Si–Cl bond scission by HF2⁻(aq) in the Si(SiH3)3–Cl cluster representing a halogen-etched Si surface, 6 additional explicit H₂O, etchant at 1 mol L⁻¹, associative reaction path
functional: ωB97M-V/SMD//B3LYP-D4
remark: this method missed its lab check
E_elec(RC) rel. to isolated reactants: -39.0 kJ mol⁻¹
electronic energy of the intermediate adduct with respect to the isolated reactants: -62.5 kJ mol⁻¹
ΔE_elec of the product complex vs. separated reactants: -79.8 kJ mol⁻¹

rupture of the Si–N linkage upon HF2⁻ attack on Si(OH)3–NH2 (a molecular model of silicon nitride) in aqueous media, 2 additional explicit H₂O, etchant at 1 mol L⁻¹, associative reaction path
functional: ωB97M-V/SMD//B3LYP-D4
remark: this method missed its lab check
E_elec(RC) rel. to isolated reactants: -58.5 kJ mol⁻¹
electronic energy change from the separated reactants to the first transition state (forming the Si-F bond): -31.5 kJ mol⁻¹
electronic energy of the intermediate adduct with respect to the isolated reactants: -102.8 kJ mol⁻¹
electronic energy of the second saddle point (Si-N breaking) relative to the separated-reactant asymptote: -78.6 kJ mol⁻¹
ΔE_elec of the product complex vs. separated reactants: -105.9 kJ mol⁻¹

aqueous oxidation of the Si-Si bond of SiH2-SiH2 in the ring SiH2(SiH2)5 (a cluster model of amorphous silicon) by H2O2, extra explicit H2O: 3, etchant: 1 mol/L, reaction type: multistep oxidation
functional: ωB97M-V/SMD//B3LYP-D4
remark: this method missed its lab check
E_elec(RC) rel. to isolated reactants: -20.8 kJ mol⁻¹
TS1 electronic energy relative to infinitely separated reactants (Si-O bond forming, 2 H transfers): 55.9 kJ mol⁻¹
electronic energy of the intermediate adduct with respect to the isolated reactants: 53.2 kJ mol⁻¹
ZPE-uncorrected electronic energy of TS2 relative to separated reactants, Si-O forming, Si-Si and O-O breaking plus H transfer: 80.0 kJ mol⁻¹
ΔE_elec of the product complex vs. separated reactants: -511.0 kJ mol⁻¹

OH⁻-induced Si–Si cleavage of SiF3-SiH2OH in water (cluster model for Si), 3 additional explicit H₂O, etchant at 1 mol L⁻¹, associative reaction path
functional: ωB97M-V/SMD//B3LYP-D4
remark: this method missed its lab check
E_elec(RC) rel. to isolated reactants: -90.5 kJ mol⁻¹
relative electronic energy of TS1 (Si–O formation and H transfer, separated reactants set to zero): -77.8 kJ mol⁻¹
electronic energy ΔE of the first intermediate (an adduct) with the separated reactants as zero: -160.0 kJ mol⁻¹
electronic energy of the second transition state relative to the separated reactants (Si-O forms, Si-Si breaks and H transfer): -70.8 kJ/mol
electronic energy of IM2 (bond cleaved, new group attached to the centre) with respect to the isolated reactants: -107.1 kJ mol⁻¹
ΔEel for separated reactants → TS3 (3 H transferred): -71.4 kJ mol⁻¹

aqueous cleavage of the Si-Si bond of SiF3-SiH2CH3 (a cluster model of carbon-doped silicon) by HF, 3 additional explicit H₂O, etchant at 1 mol L⁻¹, associative reaction path
functional: ωB97M-V/SMD//B3LYP-D4
remark: this method missed its lab check
E_elec(RC) rel. to isolated reactants: -24.6 kJ mol⁻¹
relative electronic energy of TS1 (Si–F formation and H transfer, separated reactants set to zero): -18.8 kJ mol⁻¹
electronic energy of the intermediate adduct with respect to the isolated reactants: -46.6 kJ mol⁻¹
Eel(TS2) − Eel(separated reactants) for Si-Si cleavage and 2 H transfers: 80.7 kJ mol⁻¹
ΔE_elec of the product complex vs. separated reactants: -155.6 kJ mol⁻¹

oxidation by aqueous HO2⁻ of the Si–H bond in silicon modeled as a SiH(SiH3)2–H cluster, extra explicit H2O: 2, etchant: 1 mol/L, reaction type: multistep oxidation
functional: ωB97M-V/SMD//B3LYP-D4
remark: this method missed its lab check
E_elec(RC) rel. to isolated reactants: -28.4 kJ mol⁻¹
electronic energy change from the separated reactants to the first transition state (forming the Si-O bond): -26.2 kJ mol⁻¹
electronic energy of the intermediate adduct with respect to the isolated reactants: -40.4 kJ mol⁻¹
ΔE_elec of the product complex vs. separated reactants: -464.0 kJ mol⁻¹

aqueous oxidation of the Ge-Ge bond of GeH3-GeH3 (a cluster model of germanium) by H2O2 with F⁻, 3 additional explicit water molecules, 1 M preassociated etchant, single-step oxidation
functional: ωB97M-V/SMD//B3LYP-D4
remark: this method missed its lab check
E_elec(RC) rel. to isolated reactants: -20.5 kJ mol⁻¹
electronic energy of the transition state relative to the separated reactants (2 Ge-O bonds form, Ge-Ge breaks, O-O breaks and H transfer): 120.3 kJ/mol
ΔE_elec of the product complex vs. separated reactants: -374.3 kJ mol⁻¹

aqueous reaction of H2SO5 with GeH(GeH3)2-GeH3 (a model cluster for germanium) that oxidizes the Ge–Ge bond, 3 additional explicit water molecules, 1 M preassociated etchant, single-step oxidation
functional: ωB97M-V/SMD//B3LYP-D4
remark: this method missed its lab check
E_elec(RC) rel. to isolated reactants: -28.6 kJ mol⁻¹
ΔE_elec of the product complex vs. separated reactants: -409.4 kJ mol⁻¹